Simulation summary

Crystal; System; Theory; Remark; Quadrupole coupling C_Q of ¹⁷O [MHz]
amorphous InGaZnO4 (cooled at 3 K/ps); "O atom (bonded to 2 In, 1 Ga and 1 Zn; 3.28 Å from the defect) at an O vacancy (charge +2; the missing O was bonded to 2 In, 1 Ga and 1 Zn; nearest metals In at 2.4 Å, In at 2.5 Å, Zn at 2.5 Å, Ga at 2.9 Å and Ga at 3.4 Å)"; HSE06 on r2SCAN geometries; "such values missed their lab check; a learned potential made the glass"; 4.40